tin monoxide (SnO) in #31, atomically thin sheet, number of layers: 2; r2SCAN+rVV10; electron effective mass m*: 0.43 mₑ